{"compound": "Al20 Ce1 Cr2", "space_group": "Fd-3m", "method": "r2SCAN", "mean net atomic charge of Ce from Bader analysis [e]": 1.05, "mean net atomic charge of Cr from Bader analysis [e]": -1.54, "mean net atomic charge of Al from Bader analysis [e]": 0.10}
{"compound": "P1 Sc2 Tl1", "space_group": "R-3m", "method": "r2SCAN", "mean net atomic charge of Sc from Bader analysis [e]": 1.58, "mean net atomic charge of Tl from Bader analysis [e]": -1.23, "mean net atomic charge of P from Bader analysis [e]": -1.93}
{"compound": "Cs3Rb2NpF9", "space_group": "P-3m1", "method": "r2SCAN+U", "mean net atomic charge of Cs from Bader analysis [e]": 0.91, "mean net atomic charge of Rb from Bader analysis [e]": 0.89, "mean net atomic charge of Np from Bader analysis [e]": 2.76, "mean net atomic charge of F from Bader analysis [e]": -0.81}
{"compound": "C14H12S6", "space_group": "C2/c", "method": "r2SCAN+rVV10", "mean net atomic charge of C from Bader analysis [e]": -0.13, "mean net atomic charge of H from Bader analysis [e]": 0.04, "mean net atomic charge of S from Bader analysis [e]": 0.22}
{"compound": "C2H3CuN4S", "space_group": "P2_1/c", "method": "r2SCAN+rVV10", "mean net atomic charge of Cu from Bader analysis [e]": 0.65, "mean net atomic charge of C from Bader analysis [e]": 0.55, "mean net atomic charge of N from Bader analysis [e]": -0.46, "mean net atomic charge of H from Bader analysis [e]": 0.08, "mean net atomic charge of S from Bader analysis [e]": -0.14}
{"compound": "Fr2CuCrSe4", "space_group": "Fddd", "method": "r2SCAN+rVV10", "mean net atomic charge of Fr from Bader analysis [e]": 0.81, "mean net atomic charge of Cu from Bader analysis [e]": 0.42, "mean net atomic charge of Cr from Bader analysis [e]": 1.18, "mean net atomic charge of Se from Bader analysis [e]": -0.81}
{"compound": "Ca1 La3 Pd8", "space_group": "R3m", "method": "r2SCAN", "mean net atomic charge of Ca from Bader analysis [e]": 1.33, "mean net atomic charge of La from Bader analysis [e]": 1.41, "mean net atomic charge of Pd from Bader analysis [e]": -0.69}
{"compound": "Ag8 Ca3", "space_group": "C2/m", "method": "r2SCAN", "mean net atomic charge of Ca from Bader analysis [e]": 1.41, "mean net atomic charge of Ag from Bader analysis [e]": -0.53}
{"compound": "Br1 Cs4 I1 O1", "space_group": "P2_1/m", "method": "r2SCAN+rVV10", "mean net atomic charge of Cs from Bader analysis [e]": 0.77, "mean net atomic charge of O from Bader analysis [e]": -1.42, "mean net atomic charge of I from Bader analysis [e]": -0.83, "mean net atomic charge of Br from Bader analysis [e]": -0.83}
{"compound": "Ba5 Pt3 Sr1", "space_group": "P2/m", "method": "r2SCAN", "mean net atomic charge of Ba from Bader analysis [e]": 0.98, "mean net atomic charge of Sr from Bader analysis [e]": 0.95, "mean net atomic charge of Pt from Bader analysis [e]": -1.94}
{"compound": "Cl11 Hg5 Tl1", "space_group": "C2/m", "method": "r2SCAN+rVV10", "mean net atomic charge of Tl from Bader analysis [e]": 0.80, "mean net atomic charge of Hg from Bader analysis [e]": 0.90, "mean net atomic charge of Cl from Bader analysis [e]": -0.48}
{"compound": "Y4SnAsSe2", "space_group": "P2/m", "method": "r2SCAN+rVV10", "mean net atomic charge of Y from Bader analysis [e]": 1.74, "mean net atomic charge of Sn from Bader analysis [e]": -1.95, "mean net atomic charge of As from Bader analysis [e]": -1.93, "mean net atomic charge of Se from Bader analysis [e]": -1.53}
{"compound": "Hf1 Sc1 Zn1", "space_group": "I4mm", "method": "r2SCAN", "mean net atomic charge of Sc from Bader analysis [e]": 1.28, "mean net atomic charge of Hf from Bader analysis [e]": -0.07, "mean net atomic charge of Zn from Bader analysis [e]": -1.20}
{"compound": "Ba1 Be2 Ge2 O7", "space_group": "Pmn2_1", "method": "r2SCAN", "mean net atomic charge of Ba from Bader analysis [e]": 1.69, "mean net atomic charge of Be from Bader analysis [e]": 1.76, "mean net atomic charge of Ge from Bader analysis [e]": 2.46, "mean net atomic charge of O from Bader analysis [e]": -1.45}
{"compound": "TiNb", "space_group": "P21/m", "method": "r2SCAN", "mean net atomic charge of Ti from Bader analysis [e]": 0.71, "mean net atomic charge of Nb from Bader analysis [e]": -0.71}
{"compound": "Ge4 Pt4 Sr3", "space_group": "Immm", "method": "r2SCAN", "mean net atomic charge of Sr from Bader analysis [e]": 1.44, "mean net atomic charge of Pt from Bader analysis [e]": -1.06, "mean net atomic charge of Ge from Bader analysis [e]": -0.02}
{"compound": "N6 Np1 U2", "space_group": "C2/m", "method": "r2SCAN", "mean net atomic charge of U from Bader analysis [e]": 2.59, "mean net atomic charge of Np from Bader analysis [e]": 2.43, "mean net atomic charge of N from Bader analysis [e]": -1.27}
{"compound": "Ba3 Bi2 S4 Te2", "space_group": "R-3m", "method": "r2SCAN+rVV10", "mean net atomic charge of Ba from Bader analysis [e]": 1.45, "mean net atomic charge of Bi from Bader analysis [e]": 0.96, "mean net atomic charge of Te from Bader analysis [e]": -0.46, "mean net atomic charge of S from Bader analysis [e]": -1.34}
{"compound": "Ag12 Ga1 Mg7", "space_group": "R3m", "method": "r2SCAN", "mean net atomic charge of Mg from Bader analysis [e]": 1.57, "mean net atomic charge of Ag from Bader analysis [e]": -0.91, "mean net atomic charge of Ga from Bader analysis [e]": -0.04}
{"compound": "Np1 Pd1 Se3 Sr1", "space_group": "P2_1/m", "method": "r2SCAN+rVV10", "mean net atomic charge of Sr from Bader analysis [e]": 1.51, "mean net atomic charge of Pd from Bader analysis [e]": -0.12, "mean net atomic charge of Np from Bader analysis [e]": 1.80, "mean net atomic charge of Se from Bader analysis [e]": -1.06}
{"compound": "Bi2ZnO4", "space_group": "P42/mbc", "method": "r2SCAN", "mean net atomic charge of Bi from Bader analysis [e]": 1.78, "mean net atomic charge of Zn from Bader analysis [e]": 1.38, "mean net atomic charge of O from Bader analysis [e]": -1.23}
{"compound": "Cu10 Ni2 Y1", "space_group": "Fmmm", "method": "r2SCAN", "mean net atomic charge of Y from Bader analysis [e]": 1.78, "mean net atomic charge of Ni from Bader analysis [e]": -0.26, "mean net atomic charge of Cu from Bader analysis [e]": -0.13}
{"compound": "NiSiF6·6H2O", "space_group": "R-3", "method": "r2SCAN+U+rVV10", "mean net atomic charge of Ni from Bader analysis [e]": 1.43, "mean net atomic charge of H from Bader analysis [e]": 0.64, "mean net atomic charge of Si from Bader analysis [e]": 3.41, "mean net atomic charge of O from Bader analysis [e]": -1.22, "mean net atomic charge of F from Bader analysis [e]": -0.86}
{"compound": "Cm2SeCl4", "space_group": "C2/c", "method": "r2SCAN+rVV10", "⟨q_Bader⟩(Cm) [e]": 1.99, "mean net atomic charge of Se from Bader analysis [e]": -1.10, "mean net atomic charge of Cl from Bader analysis [e]": -0.72}